Calculated properties

Task: estimate the PET-MAD-S 1.6+D3(BJ) (machine-learned potential) result for Pt₂Hf₃S₇Se₃ in #156.
Answer: bulk modulus 41 GPa

Q: What does r²SCAN give for Al₂Ga₃As₄Sb in #8?
A: The mean distance from the As site to its 4 nearest neighbours is 2.469 Å.

Q: What does r²SCAN give for tetragonal WBaO₄ (initial structure: I41/a)?
A: The lattice constant a is 5.653 Å, the lattice constant c is 12.66 Å, the density is 6.322 g/cm³, the mean distance to the nearest neighbour is 1.952 Å and the shortest distance from W to another atom is 1.794 Å.
In the lab, WBaO4 (I41/a) shows a = 5.612, c = 12.706 Å (scheelite) and a density of 6.4 g/cm³ (tetragonal).

Q: What does HSE06 give for BeNaAgSiSe4 in I-4 (I-4 order with 33% unlike pairs)?
A: The computed band gap is 1.67 eV.

Task: estimate the HSE06 result for VCd3 in Pm-3m.
Answer: density of states within about 0.2 eV of the Fermi level 0.378 states/eV per atom, spin polarisation near the Fermi level 3.21 % and largest spin moment on one atom 2.902 μB

Task: estimate the PBEsol result for NiSrSe₃ in #186.
Answer: energy of formation -0.81 eV per atom

Task: estimate the OFR2 result for SnIrTe₄ in #10 (remark: doubtful: it includes the strain energy of another functional's geometry).
Answer: energy of formation -0.27 eV per atom

Q: What does HSE06 give for PtZr₃Hf₃Sb₂ in #189?
A: The computed band gap is 0.00 eV.